HSE gives an antimony-on-beryllium substitution in α-BeO (remark: not converged with the cell's size; an unsure finite-size correction; a charge may not be stable; the host's gap may be too narrow) a trap level Et − Ev (−4/−5) of 8.90 eV and a trap depth Ec − Et (−4/−5) of 0.67 eV.
HSE06 on r²SCAN+rVV10 geometries gives a free-standing (001) film of 6 cation layers cut from polar orthorhombic (Pca21) HfO2 (polar axis c, with 2 H2O taken up on each face and 1 × (H⁺ taken off on the positive face and H⁺ added on the negative face) per 26 Å² cell) (remark: not checked against measurements; sensitive to the arrangement of H; the k-mesh can miss a band edge) a surface ionization energy at the positive end of the polarization of 6.78 eV, an ionisation energy I of the surface with negative bound charge of 5.90 eV, an electron affinity E_vac − EC on the side with positive bound polarization charge of 1.55 eV, an EA (negative polar face) of 0.67 eV and a computed E_gap (counting any surface states) of 5.23 eV.